{"compound": "TS2 for Ge–Si cleavage in GeH(OH)2-SiH3 (SiGe cluster model) by F⁻ in water", "system": "3 further explicit waters, etchant at 1 mol/L, associative path; at this point: Ge-Si breaks", "method": "ωB97M-V/SMD//B3LYP-D4", "Wiberg bond order between the central Ge and the leaving Si": 0.14, "partial charge on the central Ge from IAO population analysis [e]": 1.49, "IAO charge on the leaving Si [e]": -0.28}
{"compound": "transition state in the aqueous oxidation of the Ge-Si bond of GeH3-SiH3 (a cluster model of SiGe) by peracetic acid", "system": "3 further explicit waters, etchant at 1 mol/L, one-step oxidation; at this point: Ge-O forms, Si-O forms, Ge-Si breaks, O-O breaks and H transfer", "method": "ωB97M-V/SMD//B3LYP-D4", "Wiberg bond order between the central Ge and the leaving Si": 0.76, "partial charge on the central Ge from IAO population analysis [e]": 0.17, "IAO charge on the leaving Si [e]": 0.65, "bond order (Wiberg) of the nascent Ge–O bond": 0.15}